formula & case & method & remark & result \\
\hline
clean (001)-oriented monoclinic HfO$_{2}$ surface & Xe atom (bonded to 2 F) of intact adsorbed XeF2, coverage 0.95 per nm² & r²SCAN ΔSCF on r²SCAN+rVV10 geometries & its lab check passed, but had no case like this; the surface is metastable, as it has a lower form; at best metastable, as a reacted form is lower; less sure, as electrons probably drifted into a level that the hole pulls down & Xe 3d5/2 core ionization energy (relative to the vacuum level of the surface with no adsorbate, calibrated using one experimental peak) 678.01 eV \\
pristine Al(111) & Xe atom (no bond to the surface) of reacted XeF2 (split into Xe (with no bond to the surface) and 2 × F (on Al)), coverage 0.91 per nm² & r²SCAN ΔSCF on r²SCAN+rVV10 geometries & its lab check passed, but had no case like this; other products may be lower & Xe 3d5/2 core-level binding energy relative to E$_{F}$ (calibrated against one experimental peak) 670.25 eV \\
bare Cu(100) & Xe atom (bonded to Cu of the surface) of reacted XeF2 (split into Xe (on Cu) and 2 × F (on Cu)), coverage 0.99 per nm² & RPBE ΔSCF on r²SCAN+rVV10 geometries & its lab check passed, but had no case like this; other products may be lower & Xe 3d5/2 core-level binding energy relative to E$_{F}$ (calibrated against one experimental peak) 670.22 eV \\